[DFT-r2SCAN] hexagonal Gd3MnGaS7 (P63): ΔEf = -1.84 eV atom⁻¹